Computed values

r2SCAN run on Nb₅Rh₄Pd (P4/mmm) finished: elastic shear modulus = 80.1 GPa, Young modulus = 215 GPa, negative ratio of transverse to axial strain = 0.34, crystal density = 10.4 g/cm³, bulk modulus B = 228 GPa, elastic anisotropy index Aᵁ = 2.1
r2SCAN+rVV10 run on C₁₂H₁₀Dy₂O₁₆ (P-1) finished: elastic shear modulus = 23.4 GPa, Young modulus = 60.6 GPa, negative ratio of transverse to axial strain = 0.29, crystal density = 3.12 g/cm³, bulk modulus B = 36.4 GPa, elastic anisotropy index Aᵁ = 4.5